Calculated properties

With r²SCAN+rVV10, we obtain for cubic HoTl(111) grown on cubic Cu(111) a W_sep of 2.33 J m⁻², a shortest nearest-neighbor distance across the interface of 2.62 Å and a contact potential difference of -0.738 eV.
With HSE06 + spin-orbit coupling, we obtain for the GaAs/In0.0625Al0.3125Ga0.625As heterojunction, pseudomorphic on GaAs(001) an Ec(In0.0625Al0.3125Ga0.625As) - Ec(GaAs) of 0.188 eV, an Ev(GaAs) - Ev(In0.0625Al0.3125Ga0.625As) of 0.154 eV, a calculated energy gap of GaAs of 1.30 eV and a calculated energy gap of In0.0625Al0.3125Ga0.625As of 1.65 eV.